{"formula": "a-SiO2 slab with 4.1 surface OH per nm²", "case": "reaction [C2H5O]* + MoO2Cl2 → Cl* + [C2H5O]MoO2Cl at a full inhibitor layer of ethanol (bound by EtOH + OH* → C2H5O* + H2O; 3.4 per nm²), cell footprint 1.45 nm², gas pressure set to 10 Pa", "xc": "transition-state theory on HSE06-D3(BJ)//r2SCAN+rVV10", "remark": "not checked against measurements; an unconfirmed saddle; one patch of a glass that a learned potential made; the slab has a lower form; with estimated vibrations", "Arrhenius activation energy of the reaction from the adsorbed state (400 °C) [eV]": 1.18, "log10 of the rate constant of the reaction from the adsorbed state in s⁻¹ (400 °C)": 2.7, "log10 of the reverse rate constant in s⁻¹ (400 °C)": 8.4, "log10 of the reaction probability per collision (400 °C)": -9.5}
{"formula": "amorphous Si3N4 with 4.3 NH2 and 4.3 NH per 100 Å² of surface", "case": "reaction [CH3O3S]* + Ru(tmm)(CO)3 → [CH3O3S]Ru(tmm)(CO)2* + CO (Ru(tmm)(CO)3 = tricarbonyl(trimethylenemethane)ruthenium) at a full inhibitor layer of methanesulfonic acid (bound by MeSO3H + NH2* → CH3SO3* + NH3; 3.4 per nm²), less one molecule per cell,, cell footprint 1.16 nm², gas pressure set to 10 Pa", "xc": "transition-state theory on rev-vdW-DF2//r2SCAN+rVV10", "remark": "not checked against measurements; an unconfirmed saddle; its edge-sharing tetrahedra may be unusually reactive; one patch of a glass that a learned potential made; the slab has a lower form; with estimated vibrations", "Arrhenius activation energy of the reaction from the adsorbed state (250 °C) [eV]": 1.88, "log10 of the rate constant of the reaction from the adsorbed state in s⁻¹ (250 °C)": -4.6, "log10 of the reverse rate constant in s⁻¹ (250 °C)": 8.4, "log10 of the reaction probability per collision (250 °C)": -17.7}
{"formula": "bare ruthenium(0001)", "case": "reaction Ru(dmbd)(CO)3 → C9H9O3Ru* + H* (by C-H scission; Ru(dmbd)(CO)3 = tricarbonyl(2,3-dimethylbutadiene)ruthenium) at a full inhibitor layer of trimethoxy(propyl)silane (bound by Si(nPr)(OMe)3 → SiC6H15O3* + ½ H2; 1.9 per nm²), cell footprint 1.57 nm², gas pressure set to 10 Pa", "xc": "transition-state theory on r2SCAN+rVV10", "remark": "not checked against measurements; an unconfirmed saddle; the inhibitors move aside, over an unknown barrier; with estimated vibrations", "Arrhenius activation energy of the reaction from the adsorbed state (250 °C) [eV]": 1.40, "log10 of the prefactor of the reaction from the adsorbed state in s⁻¹ (250 °C)": 11.7, "log10 of the rate constant of the reaction from the adsorbed state in s⁻¹ (250 °C)": -1.7, "log10 of the reverse rate constant in s⁻¹ (250 °C)": 5.1, "log10 of the reaction probability per collision (250 °C)": -15.8}